Computed values

RPBE on rescaled r2SCAN geometries predicts that a self-supporting film (orientation (110), thickness 4.02 nm) of IrAl (Pm-3m, #221) (19 ML thick) has a DOS at EF of 0.227 states/(eV atom). RPBE gives Mg at the (10-12)[1-210] symmetric tilt grain boundary in hcp Ru (one solute atom per 0.69 nm²) (remark: only its sign in r2SCAN was checked against measurements) a Rice-Wang ΔW_sep per solute, no solute migration to a better surface site after cleavage (< 0 embrittling) of -0.31 eV. DFT-r2SCAN predicts that a Zn atom (bonded to 4 O; 3.16 Å from the defect) at an O vacancy holding one H (charge -1; as H on metal; the missing O was bonded to 2 In and 1 Ga; nearest metals In at 1.9 Å, Ga at 1.9 Å, In at 2.1 Å, Zn at 3.9 Å and Zn at 3.9 Å) in amorphous InGaZnO4 of low density (5.53 g/cm³) (remark: such values missed their lab check; a learned potential made the glass; metals trap two of the electrons, and in HSE06 such forms are almost never as stable as charge +1) has a ⁶⁷Zn quadrupole coupling constant (C_Q) of -8.5 MHz and a quadrupolar asymmetry parameter ηQ of 0.70. rev-vdW-DF2 gives the band of the Si-O stretch of OH bonded to Hf and Si (one mode per cell) at the reacting site after the step O-H* + HfCl4 → O-HfCl3* + HCl on (OH + H)/Si(100)-(2×1) with one pair on every dimer and all pairs oriented alike along the row (in-plane cell area of 1.2 nm²) (remark: the product may have lower forms) an avg. bond length (stretching bonds) of 1.738 Å. r2SCAN+rVV10//rev-vdW-DF2 gives Al(CH3)ClI dissociation into AlClI and CH3 on the Al-terminated (110) surface of γ-TiAl (remark: the same calculation in rev-vdW-DF2 missed its lab check; the slab's lower magnetic state isn't used) an ETS − EIS, with the adsorbed reactant as initial state of 0.31 eV and a transition-state energy referenced to the vapour-phase reactant of -1.64 eV. r2SCAN+rVV10 predicts that a monolayer of NbOBr2 isostructural with NbOI2 (at -2% strain along the halogen-bridged axis with the other axis held, uniform polarization reversal at fixed lattice, at the transition state) (remark: not checked against measurements) has a shortest Nb–O bond length for 6-coordinate Nb of 1.83 Å, a distance from 6-coordinate Nb to its farthest O neighbor of 2.04 Å, a shortest Nb–Br bond length for 6-coordinate Nb of 2.58 Å and a distance from 6-coordinate Nb to its farthest Br neighbor of 2.67 Å. DFT-PBEsol gives the band of the skeletal bend at CH bonded to two C and Hf (the lower in wavenumber of 2 such; 2 modes per cell) at the reacting site after the step O-H* + HfCp(NMe2)3 → O-Hf(C5H5)(NMe2)2* + HNMe2 on α-cristobalite SiO2(101) with 4.9 single silanols per nm² (1.6 nm² cell) (remark: such values missed their lab check in r2SCAN+rVV10; the product may have lower forms) an intensity-weighted ⟨ν̃_harm⟩ of 612 cm⁻¹. DFT-r2SCAN predicts that substitutional Si_(1−x)Ge_x (Fd-3m, x = 3.12%, [Ge] = 1.5×10²¹ cm⁻³) (neutral dopants in a periodic supercell, lattice constants fixed at the undoped r2SCAN values, -43m site symmetry) (remark: not checked against measurements) has an average distance from Ge to its nearest neighbors of 2.393 Å, a displacement of the Ge atom from its ideal lattice site of 0.00 Å and an average bond length of the replaced host atom before doping of 2.357 Å. scalar-relativistic Hartree-Fock predicts that a single gas-phase pair of neutral H and Cu atoms (lowest electronic state found, relative to the separated-atom limit) (remark: not checked against measurements) has an interaction energy at a separation of 1.2 Å of -0.205 eV. DD-RSH-CAM gives Ru(i) in zinc-blende indium(III) antimonide (remark: a lower state may be missing; the guest may have taken a host atom's site; this method missed its lab check) an upper limit of the stable charge-state range of 1 e and a lowest stable net charge of 0.00 e. r2SCAN-D4//PBE0-D3(BJ) gives the gas-phase reaction RuHBr2 → RuBr + HBr (remark: not checked against measurements; spin-orbit coupling is treated only roughly) an enthalpy of reaction at 298 K of 248.8 kJ/mol. dielectric-dependent range-separated hybrid r2SCAN gives Co on N's site in free-standing monolayer h-BN a thermodynamically stable charge state with the Fermi level at mid-gap of 0.00 e, a largest stable q (signed) of 1 e and a lower end of the range of stable charges of -1 e. G0W0@r2SCAN + r2SCAN relaxation energies gives O(As) in CuAu-ordered GaAlAs2 (alloy with an ordered atomic arrangement) (remark: not converged with the cell's size; not checked against measurements) a (-1/+1) CTL above the VBM of 1.20 eV. PBEsol on HSE06 geometries gives a C(i)-C(i) pair in carbon (C) (Fd-3m, #227) (charge +1, spin 1/2, about C2h symmetry, nucleus: C with 4 C at 1.51 to 1.55 Å, 2.13 Å from the atom with the most spin, mean of 4 alike) (remark: not a gapped ground state in this method) an isotropic HFCC for ¹³C of 21.2 MHz, an anisotropic ¹³C HFC A_aniso (A∥ = A_iso + 2A_aniso) of 2.78 MHz and a ∫(ρ↑ − ρ↓) dV over the atom's Voronoi cell of 0.021 electrons. LAK on r2SCAN geometries gives a Ga atom (bonded to 4 O; 3.46 Å from the defect) at interstitial H (charge -1; as H on metal; nearest metals Zn at 1.8 Å, In at 1.9 Å, Zn at 2.8 Å, Ga at 3.0 Å and Zn at 3.2 Å) in a-InGaZnO (In:Ga:Zn = 1:2:1) (remark: such values missed their lab check; a learned potential made the glass; usually not the lowest form at this charge; includes a lasting rearrangement of the glass; the sign means little, as η is near 1) a ⁷¹Ga quadrupole coupling constant (C_Q) of 21.1 MHz. r2SCAN+rVV10 predicts that the etch step *Zn + *OH + HCl(g) → *Zn-Cl + H2O(g) (HCl turning OH into H2O; once the site has reacted with 1 HCl) on pristine (10-10) facet of hexagonal wurtzite ZnO (simulation cell of 1.34 nm²) (remark: not checked against measurements) has an overall reaction energy (isolated reactants to isolated products) of -0.30 eV. HISS predicts that an O vacancy near the interface of SiO2 on Si3N4 (0.2 Å into the amorphous Si3N4 from interface 1, at a site bonded to 2 Si) (remark: one site in one model; the carrier is trapped on other atoms nearby; the defect moves or rebonds away from this site; the same calculation in HSE06 missed its lab check) has a disproportionation energy U_eff for 2 D^q → D^(q+1) + D^(q−1), q = 0 of 4.47 eV. LC-ωPBE-D3(BJ)/SMD//B3LYP-D4 gives the wet-etch step in which aqueous F⁻ breaks the In-O bond of the In2O3 cluster model In(OH)F(H2O)-OIn(OH)2(H2O) (extra explicit waters: 3, etchant: 1 M, path: new group binds to the metal first) (remark: this method missed its lab check; in ωB97M-V/SMD it lies below a neighboring minimum, so is no barrier from that side; includes the metal's uptake of water; the metal may hold too few waters; forms with a further bridge, which can be much lower, were left out) a G_rel(TS2) at 25 °C (In–O bond rupture, isolated reactants = 0) of -9.4 kJ/mol. r2SCAN-D4/SMD//B3LYP-D4 with no outer waters predicts that the aqueous half-reaction [TiO(OH)3]⁻ + H2O + H⁺ + e⁻ ⇌ [Ti(OH)4(H2O)]⁻ (remark: the same calculation in ωB97M-V/SMD missed its lab check; the method's mean absolute error on like measurements is 0.26 V) has a standard half-cell reduction potential versus SHE of -1.35 V. ωB97M-V//ωB97X-D3(BJ) gives the gas-phase DEA reaction SnF2Cl2 + e⁻ → SnF2Cl⁻ + Cl (remark: not checked against measurements) a thermochemical onset at 0 K of -0.56 eV. rev-vdW-DF2 gives adsorbed CH3CH(O)CH2N(CH2)CH2 on the Ni-terminated (100) surface of δ-Ni2Si (axis convention b < a < c) a Bader charge on the adsorbate (net) of -0.82 e, a ΔΦ_ads at an area of 1.05 nm² per adsorbate of -1.09 eV and a harmonic ν_max of the adsorbate of 3061 cm⁻¹. DFT-HSE06 gives C(i) in 3C-carborundum (3C polytype, charge 0, spin 1, about D2d symmetry, nucleus: Si with 4 C at 1.87 to 1.89 Å, 7.33 Å from the atom with the most spin, mean of 8 alike) (remark: the isotropic part lacks core polarization) a weakest principal silicon-29 hyperfine coupling of -3.45 MHz, a median-magnitude eigenvalue of A(²⁹Si) of -3.46 MHz and a silicon-29 hyperfine interaction along the principal axis of strongest coupling of -3.66 MHz. harmonic transition-state theory on optB88-vdW//rev-vdW-DF2 predicts that the reaction Cu(P(CH3)3)(Cp)* + H* → Cu(P(CH3)3)* + CpH* on Al-terminated θ-CuAl2(001) (remark: the same calculation in rev-vdW-DF2 missed its lab check on barriers; only an estimate, as no saddle converged) has a base-10 logarithm of the per-site forward rate constant in s⁻¹ at 200 °C and unit coverages of 8.7, a base-10 logarithm of the per-site forward rate constant in s⁻¹ at 300 °C and unit coverages of 9.2, a base-10 logarithm of the per-site forward rate constant in s⁻¹ at 400 °C and unit coverages of 9.5 and a log10 of the reverse rate constant in s⁻¹ at 300 °C, per site at unit coverages of 1.3. PBEsol on r2SCAN+rVV10 geometries predicts that an unsupported (101) thin film of polar orthorhombic HfO2 (space group Pmn21) with a thickness of 6 metal-atom layers (Miller indices based on a 3.4 × 5.1 × 3.8 Å unit cell, F⁻ adsorption on the positive face and F-for-O substitution on the negative face, 1 of each per 26 Å² surface cell) (remark: not checked against measurements; includes the effect of the field from its faces' net charge; it may have no barrier to the lower form; only metastable) has a surface excess energy per unit area, averaged over the top and bottom surfaces and referenced to the crystal and free HF and H2O at 0 K of 1.177 J m-2 and an excess energy over the bulk monoclinic (P21/c) polymorph and free HF and H2O molecules at 0 K of 435.2 meV per cation. r2SCAN+rVV10//rev-vdW-DF2 predicts that the reaction Co(iPr-amd)2* → Co(CH3CH(CH2)NC(CH3)NCH(CH3)CH3)(iPr-amd)* + H* on Co/Si-terminated CoSi(100) (iPr-amd: N,N'-diisopropylacetamidinate) (remark: the same calculation in rev-vdW-DF2 missed its lab check; the energy of spin polarization is rev-vdW-DF2's; close to its periodic image, so may depend on the cell's size; may be bound too weakly, as this method favours another spin; the barrier may be too low, as DFT didn't follow the whole path; the slab's lower magnetic state isn't used) has an ETS − EIS, with the adsorbed reactant as initial state of 0.49 eV. harmonic transition-state theory on RPBE//rev-vdW-DF2 predicts that the reaction CH3CH2CH2CH3* → CH3CH2CH2CH2* + H* on Si-terminated C54-TiSi2(111) has a log10 of the reverse rate constant in s⁻¹ at 300 °C, per site at unit coverages of 1.2 and a log10 of the reactive sticking coefficient at 300 °C of -20.6. LDA + Kubo-Greenwood on PBEsol geometries gives amorphous Rh35Si65 (melt-quenched, atoms at rest) (remark: the same calculation in r2SCAN missed its lab check on glasses; such Si-rich glasses come out far too low; a learned potential made the glass) a residual electrical resistivity ρ_res of 268 μΩ·cm. PBE0-D3(BJ) gives the gas-phase reaction SnMe(NMe2)3 + NH3 → Sn(NH2)(NMe2)3 + CH4 (remark: not checked against measurements) an enthalpy of reaction at 298 K of -16.1 kJ/mol and a reaction entropy change at 298 K, 1 bar of -12 J/(mol K). rev-vdW-DF2//r2SCAN+rVV10 gives the reaction Al* + Hdmae(g) → Al(dmae)* + H* (on O) (dmae = 2-dimethylaminoethoxide) at a top Al atom (originally bonded to 3 O) on bare α-Al2O3(0001) (1.37 nm² cell) (remark: not checked against measurements) an energy change on ligand uptake of -3.24 eV. r2SCAN+SOC + Boltzmann transport with a constant mean free path predicts that cubic Laves phase YNi2 (cell and coordinates from the r²SCAN meta-GGA) (remark: not checked against measurements) has a transverse Lorentz-force magnetoresistance Δρ/ρ (mean over three axes, B × MFP = 100 T nm) of 3.2 %, a transverse Lorentz-force magnetoresistance Δρ/ρ (mean over three axes, B × MFP = 1000 T nm) of 62 %, a longitudinal orbital MR ratio [ρ(B) − ρ(0)]/ρ(0) at Bℓ = 100 T nm, three-axis mean of 0.72 % and a longitudinal orbital MR ratio [ρ(B) − ρ(0)]/ρ(0) at Bℓ = 1000 T nm, three-axis mean of 11 %. rev-vdW-DF2 gives the reaction 6 Al(CH3CH(CH2)CH3)3(g) + 1/2 [ScBr3]2(g) → Al3Sc(s) + 3 Al(CH3CH(CH2)CH3)2Br(g) + 12 CH3C(CH2)CH3(g) + 6 H2(g) (remark: this method missed its lab check, putting depositions too far uphill) an electronic contribution to the reaction energy of 8.14 eV, a reaction free energy ΔG(T = 200 °C, pi = 1 bar for each gas) of -3.80 eV, a reaction free energy ΔG(T = 300 °C, pi = 1 bar for each gas) of -5.92 eV and a reaction free energy ΔG(T = 400 °C, pi = 1 bar for each gas) of -8.06 eV. harmonic transition-state theory on RPBE//rev-vdW-DF2 predicts that the reaction SiH2I2* → SiH2I* + I* on Si-terminated PtSi(011) (axes b < a < c) precovered with 6.3 Cl per nm² (in-plane cell area 1.58 nm²) (remark: the surface itself rearranges; the barrier may be too high, as the path starts above the reactants' lowest state; the layer rearranges into a higher form than its reference, and a lower one may exist) has a log10 of the reverse rate constant in s⁻¹ at 300 °C, per site at unit coverages of 3.5.